Calculated properties

## K₂CuSb (Cmcm, no. 63)
r²SCAN+rVV10 results
electron effective mass me* along the c direction: 0.23 m0
electron mass parallel to the a-axis: 0.78 m0
effective mass of electrons along the crystallographic b axis: 0.86 m0

## BaAg2Ga2 (P4/nmm)
r²SCAN results
imaginary dielectric function ε2 (interband only) at 0.5 eV: 71
imaginary dielectric function ε2 (interband only) at 0.75 eV: 42
imaginary dielectric function ε2 (interband only) at 1 eV: 32
imaginary dielectric function ε2 (interband only) at 1.25 eV: 31
imaginary dielectric function ε2 (interband only) at 1.5 eV: 30
imaginary dielectric function ε2 (interband only) at 2 eV: 15